Relaxed structures from a DFT study of H2 adsorbed on Al/Ir-terminated IrAl(110) precovered with 3.9 Al per nm²

They can include metastable forms and reference structures, such as a clean host or a free molecule. Learned potentials proposed many of the starting structures, and made any amorphous part.

A slab (Al36H2Ir32), relaxed in rev-vdW-DF2 with the first 32 atoms held:
70
Lattice="10.4141 0 0 -3.4714 9.8185 0 0 0 25" pbc="T T F"
Ir 0.868 1.227 6
Al 3.471 1.227 6
Ir 6.075 1.227 6
Al 8.678 1.227 6
Al 0 3.682 6
Ir 2.603 3.682 6
Al 5.207 3.682 6
Ir 7.81 3.682 6
Ir -0.868 6.136 6
Al 1.736 6.136 6
Ir 4.339 6.136 6
Al 6.943 6.136 6
Al -1.736 8.591 6
Ir 0.868 8.591 6
Al 3.471 8.591 6
Ir 6.075 8.591 6
Al 0 0 8.126
Ir 2.603 0 8.126
Al 5.207 0 8.126
Ir 7.81 0 8.126
Ir -0.868 2.455 8.126
Al 1.736 2.455 8.126
Ir 4.339 2.455 8.126
Al 6.943 2.455 8.126
Al -1.736 4.909 8.126
Ir 0.868 4.909 8.126
Al 3.471 4.909 8.126
Ir 6.075 4.909 8.126
Ir -2.603 7.364 8.126
Al 0 7.364 8.126
Ir 2.603 7.364 8.126
Al 5.207 7.364 8.126
Ir 0.877 1.24 10.231
Al 3.472 1.227 10.244
Ir 6.066 1.215 10.232
Al 0 3.682 10.243
Ir 2.595 3.669 10.231
Ir 7.819 3.694 10.232
Ir -0.876 6.124 10.232
Ir 4.348 6.149 10.231
Al 6.943 6.136 10.244
Ir 0.876 8.603 10.232
Al 3.471 8.591 10.244
Ir 6.066 8.579 10.231
Al 8.678 1.227 10.276
Al 5.208 3.682 10.276
Al 1.735 6.137 10.276
Al -1.735 8.591 10.276
Al 0 0 12.318
Al 6.942 2.454 12.328
Al 3.472 4.909 12.318
Al 0 7.364 12.328
Ir 2.616 0.017 12.37
Ir 4.327 2.437 12.37
Ir -0.855 2.472 12.37
Ir 0.855 4.891 12.37
Ir 6.087 4.926 12.371
Ir 7.798 7.346 12.371
Ir 2.616 7.381 12.372
Ir 4.327 9.801 12.372
Al 5.206 0.001 12.58
Al 1.736 2.454 12.583
Al -1.736 4.909 12.583
Al 5.207 7.364 12.584
Al 8.695 1.219 14.268
Al 5.193 3.691 14.268
Al 1.749 6.124 14.267
Al -1.749 8.601 14.268
H 2.23 9.476 15.93
H 1.785 9.778 16.457

A slab (Al36H2Ir32), relaxed in rev-vdW-DF2 with the first 32 atoms held:
70
Lattice="10.4141 0 0 -3.4714 9.8185 0 0 0 25" pbc="T T F"
Ir 0.868 1.227 6
Al 3.471 1.227 6
Ir 6.075 1.227 6
Al 8.678 1.227 6
Al 0 3.682 6
Ir 2.603 3.682 6
Al 5.207 3.682 6
Ir 7.81 3.682 6
Ir -0.868 6.136 6
Al 1.736 6.136 6
Ir 4.339 6.136 6
Al 6.943 6.136 6
Al -1.736 8.591 6
Ir 0.868 8.591 6
Al 3.471 8.591 6
Ir 6.075 8.591 6
Al 0 0 8.126
Ir 2.603 0 8.126
Al 5.207 0 8.126
Ir 7.81 0 8.126
Ir -0.868 2.455 8.126
Al 1.736 2.455 8.126
Ir 4.339 2.455 8.126
Al 6.943 2.455 8.126
Al -1.736 4.909 8.126
Ir 0.868 4.909 8.126
Al 3.471 4.909 8.126
Ir 6.075 4.909 8.126
Ir -2.603 7.364 8.126
Al 0 7.364 8.126
Ir 2.603 7.364 8.126
Al 5.207 7.364 8.126
Ir 0.877 1.24 10.231
Al 3.472 1.227 10.245
Ir 6.066 1.215 10.232
Al 0 3.682 10.244
Ir 2.595 3.669 10.231
Ir 7.819 3.694 10.232
Ir -0.876 6.124 10.232
Ir 4.348 6.149 10.231
Al 6.943 6.136 10.243
Ir 0.876 8.603 10.232
Al 3.471 8.591 10.244
Ir 6.066 8.579 10.231
Al 8.678 1.228 10.276
Al 5.207 3.681 10.276
Al 1.735 6.137 10.276
Al -1.735 8.591 10.276
Al 0 0 12.318
Al 6.943 2.454 12.328
Al 3.471 4.909 12.318
Al 0 7.364 12.328
Ir 2.616 0.017 12.372
Ir 4.327 2.437 12.372
Ir -0.856 2.472 12.371
Ir 0.856 4.892 12.371
Ir 6.087 4.927 12.37
Ir 7.798 7.346 12.37
Ir 2.616 7.381 12.37
Ir 4.327 9.801 12.37
Al 5.208 -0.001 12.58
Al 1.736 2.455 12.584
Al -1.735 4.909 12.583
Al 5.207 7.364 12.583
Al 8.692 1.217 14.268
Al 5.194 3.695 14.268
Al 1.75 6.127 14.268
Al -1.752 8.599 14.268
H 4.74 0.332 15.954
H 5.176 0.027 16.488

A slab (Al36H2Ir32), relaxed in rev-vdW-DF2 with the first 32 atoms held:
70
Lattice="10.4141 0 0 -3.4714 9.8185 0 0 0 25" pbc="T T F"
Ir 0.868 1.227 6
Al 3.471 1.227 6
Ir 6.075 1.227 6
Al 8.678 1.227 6
Al 0 3.682 6
Ir 2.603 3.682 6
Al 5.207 3.682 6
Ir 7.81 3.682 6
Ir -0.868 6.136 6
Al 1.736 6.136 6
Ir 4.339 6.136 6
Al 6.943 6.136 6
Al -1.736 8.591 6
Ir 0.868 8.591 6
Al 3.471 8.591 6
Ir 6.075 8.591 6
Al 0 0 8.126
Ir 2.603 0 8.126
Al 5.207 0 8.126
Ir 7.81 0 8.126
Ir -0.868 2.455 8.126
Al 1.736 2.455 8.126
Ir 4.339 2.455 8.126
Al 6.943 2.455 8.126
Al -1.736 4.909 8.126
Ir 0.868 4.909 8.126
Al 3.471 4.909 8.126
Ir 6.075 4.909 8.126
Ir -2.603 7.364 8.126
Al 0 7.364 8.126
Ir 2.603 7.364 8.126
Al 5.207 7.364 8.126
Ir 0.876 1.24 10.232
Al 3.471 1.228 10.244
Ir 6.066 1.215 10.231
Al 0 3.682 10.244
Ir 2.595 3.67 10.232
Ir 7.82 3.694 10.231
Ir -0.877 6.124 10.231
Ir 4.348 6.149 10.232
Al 6.942 6.137 10.244
Ir 0.877 8.604 10.231
Al 3.472 8.591 10.243
Ir 6.066 8.579 10.232
Al 8.679 1.227 10.276
Al 5.207 3.682 10.276
Al 1.736 6.136 10.276
Al -1.736 8.591 10.276
Al 0 0 12.328
Al 6.942 2.455 12.318
Al 3.471 4.909 12.328
Al 0 7.364 12.318
Ir 2.616 0.017 12.37
Ir 4.327 2.437 12.37
Ir -0.856 2.472 12.372
Ir 0.855 4.892 12.372
Ir 6.087 4.927 12.371
Ir 7.798 7.347 12.371
Ir 2.616 7.382 12.37
Ir 4.326 9.801 12.37
Al 5.207 0 12.583
Al 1.736 2.454 12.58
Al -1.736 4.909 12.584
Al 5.207 7.364 12.583
Al 8.662 1.235 14.268
Al 5.22 3.672 14.268
Al 1.723 6.149 14.268
Al -1.722 8.582 14.268
H 1.233 2.808 15.939
H 1.676 2.498 16.464

A slab (Al36H2Ir32), relaxed in rev-vdW-DF2 with the first 32 atoms held:
70
Lattice="10.4141 0 0 -3.4714 9.8185 0 0 0 25" pbc="T T F"
Ir 0.868 1.227 6
Al 3.471 1.227 6
Ir 6.075 1.227 6
Al 8.678 1.227 6
Al 0 3.682 6
Ir 2.603 3.682 6
Al 5.207 3.682 6
Ir 7.81 3.682 6
Ir -0.868 6.136 6
Al 1.736 6.136 6
Ir 4.339 6.136 6
Al 6.943 6.136 6
Al -1.736 8.591 6
Ir 0.868 8.591 6
Al 3.471 8.591 6
Ir 6.075 8.591 6
Al 0 0 8.126
Ir 2.603 0 8.126
Al 5.207 0 8.126
Ir 7.81 0 8.126
Ir -0.868 2.455 8.126
Al 1.736 2.455 8.126
Ir 4.339 2.455 8.126
Al 6.943 2.455 8.126
Al -1.736 4.909 8.126
Ir 0.868 4.909 8.126
Al 3.471 4.909 8.126
Ir 6.075 4.909 8.126
Ir -2.603 7.364 8.126
Al 0 7.364 8.126
Ir 2.603 7.364 8.126
Al 5.207 7.364 8.126
Ir 0.876 1.239 10.232
Al 3.471 1.228 10.244
Ir 6.066 1.215 10.231
Al 0 3.682 10.243
Ir 2.595 3.67 10.232
Ir 7.819 3.694 10.231
Ir -0.877 6.124 10.231
Ir 4.347 6.149 10.232
Al 6.942 6.137 10.244
Ir 0.877 8.604 10.231
Al 3.472 8.591 10.244
Ir 6.066 8.579 10.232
Al 8.679 1.227 10.276
Al 5.206 3.682 10.276
Al 1.736 6.136 10.276
Al -1.736 8.592 10.276
Al -0.001 0 12.328
Al 6.942 2.455 12.318
Al 3.471 4.91 12.328
Al 0 7.364 12.318
Ir 2.615 0.017 12.37
Ir 4.327 2.438 12.371
Ir -0.856 2.473 12.37
Ir 0.855 4.892 12.37
Ir 6.087 4.926 12.37
Ir 7.798 7.347 12.37
Ir 2.616 7.381 12.372
Ir 4.327 9.801 12.372
Al 5.207 0 12.584
Al 1.736 2.455 12.582
Al -1.736 4.91 12.583
Al 5.208 7.363 12.58
Al 8.664 1.241 14.267
Al 5.221 3.672 14.268
Al 1.718 6.145 14.267
Al -1.722 8.581 14.268
H 4.662 7.738 15.915
H 5.089 7.435 16.456

A slab (Al36H2Ir32), relaxed in rev-vdW-DF2 with the first 32 atoms held:
70
Lattice="10.4141 0 0 -3.4714 9.8185 0 0 0 25" pbc="T T F"
Ir 0.868 1.227 6
Al 3.471 1.227 6
Ir 6.075 1.227 6
Al 8.678 1.227 6
Al 0 3.682 6
Ir 2.603 3.682 6
Al 5.207 3.682 6
Ir 7.81 3.682 6
Ir -0.868 6.136 6
Al 1.736 6.136 6
Ir 4.339 6.136 6
Al 6.943 6.136 6
Al -1.736 8.591 6
Ir 0.868 8.591 6
Al 3.471 8.591 6
Ir 6.075 8.591 6
Al 0 0 8.126
Ir 2.603 0 8.126
Al 5.207 0 8.126
Ir 7.81 0 8.126
Ir -0.868 2.455 8.126
Al 1.736 2.455 8.126
Ir 4.339 2.455 8.126
Al 6.943 2.455 8.126
Al -1.736 4.909 8.126
Ir 0.868 4.909 8.126
Al 3.471 4.909 8.126
Ir 6.075 4.909 8.126
Ir -2.603 7.364 8.126
Al 0 7.364 8.126
Ir 2.603 7.364 8.126
Al 5.207 7.364 8.126
Ir 0.877 1.239 10.232
Al 3.471 1.227 10.244
Ir 6.066 1.215 10.231
Al 0 3.682 10.244
Ir 2.595 3.67 10.232
Ir 7.819 3.694 10.231
Ir -0.877 6.124 10.231
Ir 4.348 6.148 10.232
Al 6.943 6.137 10.243
Ir 0.876 8.604 10.231
Al 3.472 8.591 10.244
Ir 6.066 8.579 10.232
Al 8.679 1.227 10.276
Al 5.206 3.682 10.276
Al 1.736 6.136 10.276
Al -1.736 8.592 10.276
Al 0 0 12.328
Al 6.943 2.454 12.318
Al 3.471 4.909 12.328
Al 0 7.364 12.318
Ir 2.616 0.018 12.372
Ir 4.327 2.437 12.372
Ir -0.856 2.472 12.37
Ir 0.855 4.892 12.37
Ir 6.088 4.927 12.37
Ir 7.798 7.346 12.37
Ir 2.616 7.381 12.37
Ir 4.327 9.801 12.37
Al 5.207 0 12.584
Al 1.735 2.455 12.58
Al -1.735 4.909 12.583
Al 5.207 7.364 12.583
Al 8.665 1.237 14.268
Al 5.224 3.674 14.268
Al 1.721 6.146 14.268
Al -1.722 8.578 14.268
H 2.233 2.104 15.941
H 1.818 2.401 16.495
